Compound  System  Method  Remark  Result
OH-terminated α-cristobalite SiO<sub>2</sub>(101) with 4.9 single Si-OH groups per nm²  band of the Si-O stretch of OH bonded to Ru and Si (one mode per cell) at the reacting site after the step O-Ru(C5H5)* + H2O → O-Ru(OH)* + CpH (earlier: RuCp2 binds at O-H and loses Cp as CpH), 1.6 nm² cell  r²SCAN+rVV10  the product may have lower forms  mean length of the stretching bonds 1.668 Å; Cartesian force constant between the bond's two atoms (along the bond) 20.8 eV/Å²
AlN(10-10), with one NH2 on each top Al and one H on each top N  band of the C-C stretch of CH3 bonded to C (mixed with the rock of CH3 bonded to C; the higher in wavenumber of 2 such; 2 modes per cell) at the reacting site after the step N-H* + Hf(NEtMe)4 → N-Hf(NEtMe)3* + HNEtMe, 0.9 nm² cell  r²SCAN+rVV10  the product may have lower forms  mean length of the stretching bonds 1.529 Å
Mo(110) (clean)  band of the antisymmetric Ta-Cl stretch of Cl bonded to Mo and Ta (mixed with the symmetric Mo-Cl stretch of Cl bonded to three Mo; one mode per cell) at the reacting site after the step TaCl5 → TaCl4* + Cl*, 1.1 nm² cell  r²SCAN+rVV10  the product may have lower forms  mean length of the stretching bonds 2.415 Å; Cartesian force constant between the bond's two atoms (along the bond) 7.4 eV/Å²; share of the named motion in the band 61 %
bare MgO(100)  band of the C-H stretch of CH3 bonded to N (the highest in wavenumber of 3 such; 2 modes per cell) at the reacting site after the step SiMe3(NMe2) → SiMe3* + NMe2*, 1.4 nm² cell  r²SCAN+rVV10  the product may have lower forms  mean length of the stretching bonds 1.096 Å; Cartesian force constant between the bond's two atoms (along the bond) 28.2 eV/Å²
p(2×2) asymmetric-dimer phase of bare Ge(100)  band of the symmetric N-C stretch of CH3 bonded to N (the higher in wavenumber of 2 such; 3 modes per cell) at the reacting site after the step Hf(NMe2)4 → Hf(NMe2)3* + NMe2*, 1.3 nm² cell  rev-vdW-DF2  the product may have lower forms  mean length of the stretching bonds 1.454 Å
Co(0001) (clean)  band of the symmetric Co-Cl stretch of Cl bonded to three Co (mixed with the motion of the slab's own bonds; one mode per cell) at the reacting site after the step MoOCl4 → MoOCl3* + Cl*, 0.8 nm² cell  r²SCAN+rVV10  the product may have lower forms  mean length of the stretching bonds 2.322 Å; Cartesian force constant between the bond's two atoms (along the bond) 3.8 eV/Å²; share of the named motion in the band 64 %
Si(111), with one OH on each top Si atom  band of the antisymmetric Mo-O stretch of O bonded to Mo (mixed with the bend of OH bonded to Si; one mode per cell) at the reacting site after the step O-H* + MoO2Cl2 → O-MoO2Cl* + HCl, 1.2 nm² cell  DFT (PBEsol)  an idealized termination; the product may have lower forms  mean length of the stretching bonds 1.715 Å
amorphous InGaZnO4 with 6.9 OH per nm²  band of the antisymmetric C-H stretch of CH3 bonded to Si (6 modes per cell) at the reacting site after the step O-H* + SiMe3(NMe2) → O-SiMe3* + HNMe2, 1.2 nm² cell  rev-vdW-DF2  one small patch, and a learned potential made the glass; the product may have lower forms  mean length of the stretching bonds 1.104 Å
GaN(10-10) surface with each top-layer Ga capped by one NH<sub>2</sub> and each top-layer N by one H  band of the Hf-N stretch of NH bonded to Ga and Hf (mixed with the Ga-N stretch of NH bonded to Ga and Hf; one mode per cell) at the reacting site after the step N-H* + HfCl4 → N-HfCl3* + HCl, 1.0 nm² cell  r²SCAN+rVV10  the product may have lower forms  mean length of the stretching bonds 1.947 Å; Cartesian force constant between the bond's two atoms (along the bond) 22.6 eV/Å²; share of the named motion in the band 62 %
pristine m-HfO<sub>2</sub>(-111) surface  band of the antisymmetric N-C stretch of CH3 bonded to N (mixed with the rock of CH3 bonded to N; the lower in wavenumber of 2 such; one mode per cell) at the reacting site after the step SiMe2(NMe2)2 → SiMe2(NMe2)* + NMe2*, 1.3 nm² cell  rev-vdW-DF2  the product may have lower forms  mean length of the stretching bonds 1.483 Å
β-Si3N4(0001) with 6.0 NH2 and 6.0 NH per nm²  band of the antisymmetric C-H stretch of CH2 bonded to C and Si (one mode per cell) at the reacting site after the step N-H* + Si(nPr)(OMe)3 → N-Si(nPr)(OMe)2* + MeOH, 1.5 nm² cell  r²SCAN+rVV10  the product may have lower forms  mean length of the stretching bonds 1.100 Å; Cartesian force constant between the bond's two atoms (along the bond) 28.4 eV/Å²
W(110) (clean)  band of the C-H stretch of CH bonded to two C and Ru (5 modes per cell) at the reacting site after the step RuCp2 → Ru(C5H5)* + C5H5*, 1.1 nm² cell  rev-vdW-DF2  the product may have lower forms  mean length of the stretching bonds 1.089 Å